Computed values

At the DFT-PBEsol level, a (110) slab of Sn3Pb3SeTe5 (P2/m) (d_slab = 7.7 Å) shows a surface energy γ of 0.37 J/m^2.

At the PET-OMAD-S (machine-learned potential) level, a (11-20) slab of Zn2BeSeTe2 (P3m1) (d_slab = 6.1 Å) shows a surface energy γ of 0.38 J/m^2.

At the DFT-HSE06 level, the (110) surface of Sn5Te6 (C2/m) (18.6 Å film) (remark: doubtful: it includes the strain energy of another functional's geometry) shows a surface energy γ of 0.16 J/m^2.

According to DFT-PBEsol, a (100) slab of Ga2Ir2La (P4/nmm) (d_slab = 8.5 Å) has a surface energy γ of 1.50 J/m^2.